Computed values

(111) facet of MgO, hydroxylated to 13.1 bridging OH per nm², surface O atom (bonded to 2 H and 3 Mg; donating 2 H bonds to O; 0.3 Å above the adsorbate-free surface's top heavy atom) beside reacted acetylacetone (enol) (split into C5H7O2 (with no bond to the surface) and H (on O)), at a coverage of 1.09/nm²; HSE06 ΔSCF on r2SCAN+rVV10 geometries (remark: other products may be lower); core-level O 1s binding energy (from the vacuum level of the adsorbate-free surface, calibrated to one measured line) 535.67 eV; core-level O 1s binding-energy shift (relative to the substrate's own line) 3.58 eV
hydroxylated wurtzite ZnO(0001), with 5.6 bridging OH per nm², surface O atom (bonded to H and Zn, and to In of the adsorbate; 0.6 Å above the adsorbate-free surface's top heavy atom) beside the adsorbed product of the step O-In(NMe2)2* + H2O → O-In(NMe2)(OH)* + HNMe2 (earlier: In(NMe2)3 monomer binds at O-H and loses NMe2 as HNMe2), coverage 0.92 per nm²; HSE06 ΔSCF on r2SCAN+rVV10 geometries (remark: its lab check passed, but had no case like this; the slab has an unscreened polarization field; the slab's own field lowers the top's lines by roughly 0.2 eV against the substrate's; the product may have lower forms); core-level O 1s binding energy (from the vacuum level of the adsorbate-free surface, calibrated to one measured line) 534.86 eV; core-level O 1s binding-energy shift (relative to the substrate's own line) 1.74 eV
bare, unpassivated (-111) surface of the monoclinic polymorph of ZrO2, surface O atom (bonded to 2 Zr, and to Si of the adsorbate; 0.1 Å above the adsorbate-free surface's top heavy atom) beside reacted SiBr4 (split into Br3Si (on O and Zr) and Br (on Zr)), at a coverage of 0.75/nm²; PBEsol ΔSCF on r2SCAN+rVV10 geometries (remark: its lab check passed, but had no case like this; other products may be lower); core-level O 1s binding energy (from the vacuum level of the adsorbate-free surface, calibrated to one measured line) 536.73 eV; core-level O 1s binding-energy shift (relative to the substrate's own line) 1.40 eV
bare, unpassivated (001) surface of the monoclinic polymorph of HfO2, O atom (bonded to H and O, and to Hf of the surface) of intact adsorbed H2O2, at a coverage of 0.95/nm²; PBEsol ΔSCF on r2SCAN+rVV10 geometries (remark: its lab check passed, but had no case like this; the surface is metastable, as it has a lower form; at best metastable, as a reacted form is lower; a bond of the surface opens; less sure, as electrons probably drifted into a level that the hole pulls down); core-level O 1s binding energy (from the vacuum level of the adsorbate-free surface, calibrated to one measured line) 541.13 eV; core-level O 1s binding-energy shift (relative to the substrate's own line) 4.95 eV
Ir(111), with a quarter layer of O in fcc hollows (2×2), O atom (bonded to C and Ti, and to Ir of the surface; one of 3 alike) of intact adsorbed Ti(OMe)4, coverage 0.98 per nm²; PBEsol ΔSCF on r2SCAN+rVV10 geometries (remark: its lab check passed, but had no case like this; a bond of the surface opens); core-level O 1s binding energy (from the Fermi level, calibrated to one measured line) 530.99 eV
β-Si3N4 (0001) with surface densities of 6.0 nm⁻² for NH2 and 6.0 nm⁻² for NH, O atom (in a molecule with no bond to the surface; bonded to C and Hf) of intact adsorbed Hf(MeCp)2Me(OMe), at a coverage of 0.67/nm²; HSE06 ΔSCF on r2SCAN+rVV10 geometries (remark: its lab check passed, but had no case like this); core-level O 1s binding energy (from the vacuum level of the adsorbate-free surface, calibrated to one measured line) 535.26 eV
bare anatase TiO2(101), O atom (bonded to C) of intact adsorbed CO, coverage 0.86 per nm²; r2SCAN ΔSCF on r2SCAN+rVV10 geometries (remark: less sure, as electrons probably drifted into a level that the hole pulls down); core-level O 1s binding energy (from the vacuum level of the adsorbate-free surface, calibrated to one measured line) 541.24 eV; core-level O 1s binding-energy shift (relative to the substrate's own line) 5.66 eV; final-state (screening) part of the O 1s shift (relative to the substrate's own line) 2.42 eV
α-cristobalite SiO2(101) slab with single (Q3) silanols at a coverage of 4.9 nm⁻², O atom (in C4H12NO3Si; bonded to 2 O) of the adsorbed product of the step O-SiMe2(NMe2)* + O3 → O-SiMe(NMe2)(OOOMe)* (earlier: SiMe2(NMe2)2 binds at O-H and loses NMe2 as HNMe2), at a coverage of 0.61/nm²; HSE06 ΔSCF on r2SCAN+rVV10 geometries (remark: its lab check passed, but had no case like this; the product may have lower forms; less sure, as electrons probably drifted into a level that the hole pulls down); core-level O 1s binding energy (from the vacuum level of the adsorbate-free surface, calibrated to one measured line) 540.26 eV; core-level O 1s binding-energy shift (relative to the substrate's own line) 2.31 eV
hydroxylated α-Al2O3(0001), with 15.3 bridging OH per nm², surface O atom (bonded to 2 Al, and to Al of the adsorbate; 0.1 Å below the adsorbate-free surface's top heavy atom) beside the adsorbed product of the step O-H* + Al(OiPr)3 → O-Al(OiPr)2* + iPrOH, coverage 0.73 per nm²; HSE06 ΔSCF on r2SCAN+rVV10 geometries (remark: its lab check passed, but had no case like this; the product may have lower forms); core-level O 1s binding energy (from the vacuum level of the adsorbate-free surface, calibrated to one measured line) 533.81 eV; core-level O 1s binding-energy shift (relative to the substrate's own line) -0.35 eV
Ti3AlC(001)/m-HfO2(001)/Ti3AlC(001) stack, added O atom (bonded to 1 Al at 1.86 Å and 2 Hf at 2.02 to 2.20 Å; 1.9 Å into the monoclinic HfO2(001) from the electrode's outer plane) at interstitial O (1.9 Å into the monoclinic HfO2(001) from the electrode's outer plane) in a stack; PBEsol ΔSCF on r2SCAN geometries (remark: atoms' shifts narrowly missed their lab check; one small model of the interface; the stack's own moments are left out; the oxide's binding energies are probably too high); core-level O 1s binding energy (from the Fermi level, calibrated to one measured line) 530.96 eV
Pt(111), with a quarter layer of O in fcc hollows (2×2), O atom (in C8H10O2Ru; bonded to C; the higher in binding energy of 2 such) of the adsorbed product of the step Ru(dmbd)(CO)3 → Ru(dmbd)(CO)2* + CO* (dmbd = 2,3-dimethylbutadiene), coverage 0.94 per nm²; PBEsol ΔSCF on r2SCAN+rVV10 geometries (remark: its lab check passed, but had no case like this; the program warned about the relaxation's electronic state; the product may have lower forms); core-level O 1s binding energy (from the Fermi level, calibrated to one measured line) 531.44 eV
InP(110) (clean surface), O atom (in H2O; bonded to 2 H, and to In of the surface; donating an H bond to O) of reacted H2O2 (split into O (on P) and H2O (on In)), at a coverage of 0.68/nm²; r2SCAN ΔSCF on r2SCAN+rVV10 geometries (remark: its lab check passed, but had no case like this; other products may be lower); core-level O 1s binding energy (from the vacuum level of the adsorbate-free surface, calibrated to one measured line) 537.60 eV
clean (010) surface of β-Ga2O3, surface O atom (bonded to 3 Ga; 0.1 Å above the adsorbate-free surface's top heavy atom) beside reacted TaCl5 (split into Cl4Ta (on Ga and O) and Cl (on Ga)), at a coverage of 0.73/nm²; PBEsol ΔSCF on r2SCAN+rVV10 geometries (remark: its lab check passed, but had no case like this; the surface is metastable, as it has a lower form; other products may be lower); core-level O 1s binding energy (from the vacuum level of the adsorbate-free surface, calibrated to one measured line) 536.47 eV; core-level O 1s binding-energy shift (relative to the substrate's own line) 0.05 eV
Ru(0001), with a quarter layer of O in hcp hollows (2×2), O atom (bonded to H and P; donating an H bond to O; one of 2 alike) of intact adsorbed BuPO3H2, coverage 0.57 per nm²; PBEsol ΔSCF on r2SCAN+rVV10 geometries (remark: its lab check passed, but had no case like this); core-level O 1s binding energy (from the Fermi level, calibrated to one measured line) 532.66 eV
a-InGaZnO4 (6.9 OH/nm²), surface O atom (bonded to H and Ga, and to Zn of the adsorbate; donating an H bond to O; level with the adsorbate-free surface's top heavy atom) beside intact adsorbed ZnEt2, at a coverage of 0.43/nm²; PBEsol ΔSCF on r2SCAN+rVV10 geometries (remark: its lab check passed, but had no case like this; one small patch, and a learned potential made the glass; the surface is metastable, as it has a lower form); core-level O 1s binding energy (from the vacuum level of the adsorbate-free surface, calibrated to one measured line) 536.67 eV; core-level O 1s binding-energy shift (relative to the substrate's own line) 2.03 eV
bare Co(0001), O atom (bonded to C, and to Co of the surface; one of 3 alike) of intact adsorbed W(CO)6, coverage 1.19 per nm²; RPBE ΔSCF on r2SCAN+rVV10 geometries (remark: its lab check passed, but had no case like this; at best metastable, as a reacted form is lower); core-level O 1s binding energy (from the Fermi level, calibrated to one measured line) 531.27 eV
monoclinic HfO2(010) between TiN(001) electrodes with 3.7 more O per nm², O atom (bonded to 2 Hf at 1.97 to 2.12 Å and 1 La at 2.25 Å; bonded to the added La; 4.4 Å into the monoclinic HfO2(010) from the electrode's outer plane) at La on Hf's site (2.8 Å into the monoclinic HfO2(010) from the electrode's outer plane) in a stack; PBEsol ΔSCF on r2SCAN geometries (remark: atoms' shifts narrowly missed their lab check; one small model of the interface; the oxide's binding energies are probably too high); core-level O 1s binding energy (from the Fermi level, calibrated to one measured line) 530.16 eV
amorphous SiO2 between Ru(0001) electrodes with 1.1 more O per nm², O atom (bonded to 1 Si at 1.58 Å and 1 La at 2.25 Å with an angle of 110°; bonded to the added La; 3.5 Å into the amorphous SiO2 from the electrode's outer plane) at La on Si's site (2.8 Å into the amorphous SiO2 from the electrode's outer plane) in a stack; LAK ΔSCF on r2SCAN geometries (remark: atoms' shifts narrowly missed their lab check; one small model of the interface; the oxide's binding energies are probably too high); core-level O 1s binding energy (from the Fermi level, calibrated to one measured line) 530.21 eV
(111) surface of TiN with a full NH overlayer where the next nitrogen layer would lie, O atom (bonded to Ru, and to Ti of the surface; one of 2 alike) of intact adsorbed RuO4, at a coverage of 1.08/nm²; r2SCAN ΔSCF on r2SCAN+rVV10 geometries (remark: its lab check passed, but had no case like this; an idealized termination; a bond of the surface opens); core-level O 1s binding energy (from the Fermi level, calibrated to one measured line) 529.60 eV
bare Ge(100), with buckled dimers (p(2×2)), O atom (in C5O5W; bonded to C; 5.1 Å above the adsorbate-free surface's top heavy atom) of reacted W(CO)6 (split into C5O5W (on Ge) and CO (on Ge)), coverage 0.78 per nm²; r2SCAN ΔSCF on r2SCAN+rVV10 geometries (remark: its lab check passed, but had no case like this; other products may be lower; less sure, as electrons probably drifted into a level that the hole pulls down); core-level O 1s binding energy (from the vacuum level of the adsorbate-free surface, calibrated to one measured line) 537.19 eV
bare Ni(111), O atom (in C5MoO5; bonded to C and Mo) of reacted Mo(CO)6 (split into C5MoO5 (on Ni) and CO (on Ni)), coverage 1.20 per nm²; PBEsol ΔSCF on r2SCAN+rVV10 geometries (remark: its lab check passed, but had no case like this; other products may be lower); core-level O 1s binding energy (from the Fermi level, calibrated to one measured line) 531.19 eV
bare SnO2 rutile (110) surface, O atom (in C2H3O2; bonded to C, and to Sn of the surface; one of 2 alike) of reacted acetic acid (split into C2H3O2 (on Sn) and H (on O)), at a coverage of 0.78/nm²; PBEsol ΔSCF on r2SCAN+rVV10 geometries (remark: its lab check passed, but had no case like this; other products may be lower); core-level O 1s binding energy (from the vacuum level of the adsorbate-free surface, calibrated to one measured line) 538.47 eV; core-level O 1s binding-energy shift (relative to the substrate's own line) 1.64 eV
Si(110) with a full monolayer of H, one bound to each top Si atom, O atom (in CH3O2; bonded to C, and to Si of the surface) of reacted HCOOH (turned into CH3O2 (with H from the slab, on Si)), at a coverage of 0.80/nm²; PBEsol ΔSCF on r2SCAN+rVV10 geometries (remark: other products may be lower); core-level O 1s binding energy (from the vacuum level of the adsorbate-free surface, calibrated to one measured line) 536.48 eV